Calculated properties

Within MACE-MPA-0 (machine-learned potential), TiMo2SnS8 in C2/m, monoclinic (uniaxial strain ε = +0.75% along [100]) is found to have an energy difference ΔE with respect to the unstrained lattice of 0.256 meV atom⁻¹ and a σ (uniaxial, tension positive) of 0.532 GPa.